According to r2SCAN, the (331) surface of ScNbRu2 [Fm-3m] has a work function Φ of 3.87 eV.
At the r2SCAN level, Hf3SnO8 [P1] shows an ε$_{elec}$ from r2SCAN of 4.46.